Formula	Symmetry	Case	Theory	Electronic density of states near the Fermi level (within about 0.4 eV) [states/eV per atom]
Sc2ZrO	Cmmm	neutral Sc vacancy, 36-atom cell	r2SCAN meta-GGA	0.859
HfSnTaSe6	R3	-	revTPSS	0.255
pyrite-type ruthenium dioxide	-	vanadium atom occupying a Ru lattice site, 1 in 8	r2SCAN meta-GGA	0.594
Hf2AlN MAX phase	P6_3/mmc	H_{i}×, 32-atom cell	r2SCAN meta-GGA	0.321